First-principles data

We ran PET-MAD-S 1.6 (machine-learned potential) on Hg2SiTe4 (space group #1) and found that its transverse acoustic velocity v_T in polycrystalline form is 1.231 km s⁻¹ and its Debye temperature derived from elastic moduli is 125.0 K. When Al3AsBP3 (space group #156) is calculated with PBEsol+D3(BJ), the transverse acoustic velocity v_T in polycrystalline form is 3.961 km s⁻¹ and the Debye temperature derived from elastic moduli is 498.4 K. We ran SevenNet-l3i5 (machine-learned potential) on Co3FeMnNi3 (space group #65) and found that its transverse acoustic velocity v_T in polycrystalline form is 3.107 km s⁻¹ and its Debye temperature derived from elastic moduli is 465.8 K. We ran PET-OMAD-S (machine-learned potential) on CS2Sc4Se (space group #74) (Imma ordering, 62% unlike pairs) and found that its transverse acoustic velocity v_T in polycrystalline form is 4.094 km s⁻¹ and its Debye temperature derived from elastic moduli is 529.2 K. When GeNb (space group #71) is calculated with GGA-PBEsol, the transverse acoustic velocity v_T in polycrystalline form is 2.967 km s⁻¹ and the Debye temperature derived from elastic moduli is 382.4 K. When C4Cu4Lu3Y (space group #65) is calculated with SevenNet-l3i5 (machine-learned potential), the transverse acoustic velocity v_T in polycrystalline form is 2.471 km s⁻¹ and the Debye temperature derived from elastic moduli is 331.0 K. We ran GGA-PBEsol on Ta2Zn (space group #69) and found that its transverse acoustic velocity v_T in polycrystalline form is 2.119 km s⁻¹ and its Debye temperature derived from elastic moduli is 278.1 K. When IrTa (space group #63) is calculated with r²SCAN, the transverse acoustic velocity v_T in polycrystalline form is 2.341 km s⁻¹ and the Debye temperature derived from elastic moduli is 307.7 K. When Co2NNiPt (space group #123) (at 10 GPa) is calculated with GGA-PBEsol, the transverse acoustic velocity v_T in polycrystalline form is 3.093 km s⁻¹ and the Debye temperature derived from elastic moduli is 476.0 K. We ran GGA-PBEsol on BaMn2O6Y (space group #123) and found that its transverse acoustic velocity v_T in polycrystalline form is 3.987 km s⁻¹ and its Debye temperature derived from elastic moduli is 590.0 K. When EuLi4P3 (space group #123) is calculated with HSE06, the transverse acoustic velocity v_T in polycrystalline form is 3.249 km s⁻¹ and the Debye temperature derived from elastic moduli is 412.5 K. When AlMnPd6 (space group #123) is calculated with GGA-PBEsol, the transverse acoustic velocity v_T in polycrystalline form is 2.435 km s⁻¹ and the Debye temperature derived from elastic moduli is 336.2 K. We ran PET-OMAD-S (machine-learned potential) on GeSiTe2Y4 (space group #74) (Imma ordering, 62% unlike pairs) and found that its transverse acoustic velocity v_T in polycrystalline form is 2.542 km s⁻¹ and its Debye temperature derived from elastic moduli is 282.4 K. We ran PET-OMat-S (machine-learned potential) on Fe2Ga2Ir2TiZr (space group #82) and found that its transverse acoustic velocity v_T in polycrystalline form is 2.584 km s⁻¹ and its Debye temperature derived from elastic moduli is 355.4 K. When As2CuU (space group #129) is calculated with GGA-PBEsol, the transverse acoustic velocity v_T in polycrystalline form is 2.346 km s⁻¹ and the Debye temperature derived from elastic moduli is 298.3 K. When Co4Ga3Ge (space group R-3m) is calculated with GGA-PBEsol, the transverse acoustic velocity v_T in polycrystalline form is 2.791 km s⁻¹ and the Debye temperature derived from elastic moduli is 412.6 K.